First-principles data

Calculations on one adsorbed Ga atom on an Co(0001) substrate with RPBE yield a nearest-neighbor Co distance at the lowest-energy site of 2.49 Å, a Δz from the clean surface's topmost atom, at the most stable binding site of 2.03 Å, a Bader charge at the lowest-energy site of 0.24 e, an adatom local spin magnetic moment, magnitude, by Hirshfeld analysis at the energetically most favorable site of 0.06 μB and an energy cost of moving from the fcc to the hcp hollow of 0.036 eV.